## Langmuir–Hinshelwood step TiCl* + H* → Ti* + HCl* on the N/Ti-terminated (100) face of TiN
harmonic transition-state theory on r2SCAN+rVV10//rev-vdW-DF2 results
remark: the same calculation in rev-vdW-DF2 missed its lab check on barriers; the saddle is only one stage's, and another may be higher; freeing the products takes more than this barrier; DFT didn't follow the whole path; a reactant or product has no intact minimum
log10 of the forward rate constant in s⁻¹ at 200 °C, per site at unit coverages: -10.1
log10 of the forward rate constant in s⁻¹ at 300 °C, per site at unit coverages: -5.9
log10 of the forward rate constant in s⁻¹ at 400 °C, per site at unit coverages: -2.9

## Br atom transfer from adsorbed AlBr$_2$I to the Al-terminated Al$_3$Ti(110) surface, leaving AlBrI*
harmonic transition-state theory on rev-vdW-DF2 results
remark: this method missed its lab check on barriers
200 °C forward rate constant, log10(k/s⁻¹): 11.7
300 °C forward rate constant, log10(k/s⁻¹): 11.8
400 °C forward rate constant, log10(k/s⁻¹): 11.9
log₁₀(k_−1/s⁻¹), reverse step, per site with θ = 1 for each reacting adsorbate, T = 300 °C: 11.9
log10 of the reaction probability per incident gas molecule at 300 °C: 0.0

## amorphous SiO2 with 4.1 OH per nm², reaction Mo(CO)6 → Mo(CO)5* + CO at a full inhibitor layer of butyltrihydroxysilane (bound by Si(nBu)(OH)3 + H* → SiC4H11O2* + H2O; 2.8 per nm²), less one molecule per cell,, 1.45 nm² cell
rev-vdW-DF2//r2SCAN+rVV10 results
remark: not checked against measurements; one patch of a glass that a learned potential made; the separated products may be too high; the slab has a lower form
overall reaction energy, separated reactants to separated products: 0.66 eV

## c-boron phosphide, interstitial Na atom, charge state +1
HSE results
Na-B bond length (4 nearest B atoms): 2.08 Å
longitudinal force constant Φ$_L$(Na–B) for the 4 B atoms nearest to Na: 8.2 eV/Å²
Na-P bond length (6 nearest P atoms): 2.37 Å
longitudinal force constant Φ$_L$(Na–P) for the 6 P atoms nearest to Na: 7.0 eV/Å²

## gaseous CoBr2⁺, quintet, cation of: cobalt dibromide
ωB97X-D3(BJ) results
remark: a ground state's spin is unsure
Hirshfeld charge of the cobalt atom: 0.63 e
charge on each bromine atom by Hirshfeld partitioning: 0.19 e
Hirshfeld spin on Co: 2.85
Hirshfeld spin density on each bromine atom: 0.57

## As in place of one Cu atom 5.4 Å below the Cu(100) surface
rev-vdW-DF2 results
remark: this method missed its lab check on pure metals
substitution energy of As for Cu (As referenced to gas-phase AsH$_3$ minus 3/2 H$_2$, Cu to solid Cu): -0.61 eV

## I atom transfer from adsorbed Al(CH$_3$)I$_2$ to the Al-terminated Al$_3$Ta(110) surface, leaving Al(CH$_3$)I*
harmonic transition-state theory on RPBE//rev-vdW-DF2 results
200 °C forward rate constant, log10(k/s⁻¹): 10.0
300 °C forward rate constant, log10(k/s⁻¹): 10.5
400 °C forward rate constant, log10(k/s⁻¹): 10.8
log₁₀(k_−1/s⁻¹), reverse step, per site with θ = 1 for each reacting adsorbate, T = 300 °C: 11.1
log10 of the reaction probability per incident gas molecule at 300 °C: 0.0

## amorphous InGaZnO4 (cooled at 270 K/ps), O atom (of a hydroxyl; neighbours In at 2.17 Å (which has 6 O), In at 2.19 Å (3 O); H at 1.048 Å; 1.05 Å from the defect) at interstitial H (charge -1; as a hydroxyl; nearest metals Ga at 2.2 Å, In at 2.6 Å, In at 2.6 Å, Zn at 2.9 Å and In at 3.4 Å)
HSE06 ΔSCF on r2SCAN geometries results
remark: a learned potential made the glass; it may ionize in a larger cell; metals trap two of the electrons, and in HSE06 such forms are almost never as stable as charge +1; without the cell's charged background, about 0.2 eV higher per unit of positive charge
O 1s core-level shift (CLS) from the mean O binding energy in the pristine film: -0.04 eV

## isolated neutral Si–Mo diatomic system, lowest-energy electronic solution found, head-on encounter, energy as E$_{CM}$
scalar-relativistic CCSD(T) results
remark: not checked against measurements; less sure, as one determinant describes the pair poorly
r$_{min}$(E = 30 eV): 1.276 Å

## bare (110) face of tungsten, reaction MoO2Cl2 → MoO2Cl* + Cl* at a full inhibitor layer of butanethiol (bound by BuSH → C4H9* + S* + ½ H2; 2.7 per nm²), lateral cell area: 1.48 nm²
optB88-vdW//r2SCAN+rVV10 results
remark: not checked against measurements; the inhibitors move aside, over an unknown barrier
reaction energy from the separated reactants to the adsorbed products: -2.22 eV

## hydrogenated amorphous silicon nitride (SiN:H) with 20% H (modelled as Si44N62H26), reaction Si-N + HF → Si-F + H-N of one molecule with one Si-N bond, mean over 3 typical bonds
r2SCAN+rVV10 results
remark: barely checked against measurements; the glass is a bond-switching model; probably about 0.2 eV too low, to judge by coupled cluster on molecules; many such bonds gave no path; at some sites the attacked bond doesn't fully break; at some sites a higher saddle may lie on the way
reaction barrier measured from the free molecule and the empty glass: 0.71 eV
barrier height from the molecule's lowest-energy configuration adjacent to the bond: 1.00 eV

## chromium atom replacing zirconium in a free-standing 1T-ZrS$_2$ monolayer
HSE results
remark: depends on the cell's size; a hybrid suits the metal reservoir poorly; not checked against measurements
formation energy when neutral (from bcc Cr and hcp Zr): 4.11 eV